DFT results

Meep, on r2SCAN gives Sc1 Sn2 (I4<sub>1</sub>/amd, #141) a wire-grid extinction ratio at 365 nm of 31.4 dB and a wire-grid transmittance at 365 nm of 68 %.
Meep, on r2SCAN predicts that Se1 Zr2 (Pnnm, #58) has a wire-grid extinction ratio at 365 nm of 28.3 dB and a wire-grid transmittance at 365 nm of 66 %.
Meep, on r2SCAN predicts that Ba2 Ni5 Si4 (C2/m, #12) has a wire-grid extinction ratio at 365 nm of 19.3 dB and a wire-grid transmittance at 365 nm of 65 %.
Meep, on r2SCAN gives Sm3Mg4Ga4 (Immm) a wire-grid extinction ratio at 365 nm of 28.1 dB and a wire-grid transmittance at 365 nm of 66 %.
Meep, on r2SCAN gives Ac2 Mg1 O2 (I4/mmm, #139) a wire-grid extinction ratio at 365 nm of 10.8 dB and a wire-grid transmittance at 365 nm of 56 %.
Meep, on r2SCAN gives Ba1 Bi2 Cs1 (C2/m, #12) (gap: HSE06, wavelength: 365, period: 100, width: 30, height: 150) a wire-grid extinction ratio at 365 nm of 25.0 dB and a wire-grid transmittance at 365 nm of 66 %.
Meep, on r2SCAN gives C2 Ga1 Nb4 (Cmcm, #63) a wire-grid extinction ratio at 365 nm of 36.1 dB and a wire-grid transmittance at 365 nm of 64 %.
Meep, on r2SCAN+rVV10 predicts that Cu1 Er5 S4 (C2/m, #12) has a wire-grid extinction ratio at 365 nm of 9.3 dB and a wire-grid transmittance at 365 nm of 64 %.
Meep, on r2SCAN+rVV10 with the gap of HSE06 predicts that O5 Pa1 V1 (C2/c, #15) has a wire-grid extinction ratio at 365 nm of 0.0 dB and a wire-grid transmittance at 365 nm of 96 %.
Meep, on r2SCAN predicts that Sr2IrGa (R3m) has a wire-grid extinction ratio at 365 nm of 13.3 dB and a wire-grid transmittance at 365 nm of 57 %.
Meep, on r2SCAN+rVV10 gives Al1 Er5 (P-62m, #189) a wire-grid extinction ratio at 365 nm of 26.1 dB and a wire-grid transmittance at 365 nm of 68 %.
Meep, on r2SCAN gives Hf3ZrN4 (P63/mmc) a wire-grid extinction ratio at 365 nm of 5.5 dB and a wire-grid transmittance at 365 nm of 48 %.